Q: What does r2SCAN+rVV10 give for the reaction N-H* + MoCl5 → N-MoCl4* + HCl on AlN(0001) with three NH2 and one NH3 per four surface Al atoms (surface cell area 1.00 nm²) (remark: this method missed its lab check on barriers; a lower path may exist; a proton moves first, over the path's highest saddle; other bonds change too; the polar slab has an unscreened field)?
A: The transition-state energy (relative to the separated reactants, after a proton's move) is -0.69 eV.